Relaxed structures from a DFT study of the gas-phase abstraction Mo(PhMe)2 + OH → Mo(cyclo[C(CH2)CHCHCHCHCH])(PhMe) + H2O

They can include metastable forms and fragments. Learned potentials proposed many of the starting structures.

The products' complex (14 C, 17 H, 1 Mo and 1 O atoms, doublet), relaxed in ωB97X-D3(BJ):
33
pbc="F F F"
Mo -0.592 0.69 -0.289
C 1.444 -1.464 -2.001
H 1.749 -2.01 -1.096
H 2.199 -0.698 -2.234
H 1.415 -2.179 -2.839
C 0.085 -0.843 -1.813
C -0.847 -1.428 -0.899
H -0.56 -2.314 -0.332
C -2.157 -0.853 -0.744
H -2.855 -1.303 -0.037
C -2.516 0.322 -1.435
H -3.492 0.781 -1.267
C -1.539 0.99 -2.239
H -1.782 1.932 -2.731
C -0.26 0.365 -2.473
H 0.473 0.858 -3.113
C 1.387 -0.519 2.826
H 2.453 -0.743 2.725
H 1.082 -2.205 1.583
H 0.841 -0.958 3.667
C 0.782 0.364 1.991
C -0.654 0.702 2.011
H -1.323 0.112 2.641
C -1.114 1.954 1.524
H -2.134 2.282 1.739
C -0.289 2.739 0.672
H -0.652 3.679 0.255
C 0.977 2.217 0.293
H 1.583 2.747 -0.445
C 1.405 0.956 0.792
H 2.367 0.563 0.453
O 1.066 -3.055 1.098
H 1.459 -3.683 1.715

The reactants' complex (14 C, 17 H, 1 Mo and 1 O atoms, doublet), relaxed in ωB97X-D3(BJ):
33
pbc="F F F"
Mo -0.416 0.265 -0.661
C 2.109 1.812 0.994
H 2.362 0.869 1.515
H 2.304 2.655 1.677
H 2.729 1.949 0.094
C 0.645 1.775 0.647
C 0.116 2.457 -0.491
H 0.788 3.02 -1.142
C -1.269 2.373 -0.811
H -1.651 2.868 -1.706
C -2.139 1.595 -0.003
H -3.191 1.492 -0.275
C -1.615 0.902 1.127
H -2.266 0.253 1.714
C -0.234 0.991 1.456
H 0.256 0.32 2.208
C -0.821 -2.632 1.054
H -0.218 -2.234 1.892
H -1.897 -2.477 1.228
H -0.64 -3.717 0.972
C -0.37 -1.95 -0.21
C 0.97 -1.462 -0.287
H 1.555 -1.476 0.669
C 1.412 -0.774 -1.451
H 2.418 -0.351 -1.476
C 0.531 -0.57 -2.553
H 0.861 -0.007 -3.427
C -0.803 -1.052 -2.48
H -1.499 -0.859 -3.299
C -1.252 -1.733 -1.313
H -2.291 -2.061 -1.245
O 1.515 -0.966 2.407
H 2.001 -1.277 3.178
